First-principles data

Crystal	Symmetry	System	Method	Remark	Surface energy [J/m²]
Zr₂Ti₃N₅(100)	C2/m, monoclinic	13.5-Å-thick slab	SevenNet-l3i5 (machine-learned potential)	-	2.4
WAs₂(110)	C2/m, monoclinic	12.4-Å-thick slab	PBE	-	1.0
ZrTiN₂(112̄0)	R3̄m, rhombohedral	6.2-Å-thick slab	PBE	doubtful: it includes the strain energy of another functional's geometry	2.6
θ-TaN	P-6m2	(11-20) surface, 4.4 Å film	MACE-MPA-0 (machine-learned potential)	-	2.7